Compound  System  Theory  Remark  ΔE of dissociation at 0 K [eV]
the gas-phase dissociation CNMe⁺ → NMe + C⁺  parent molecule: methyl isocyanide  ωB97M-V//ωB97X-D3(BJ)  not checked against measurements  8.66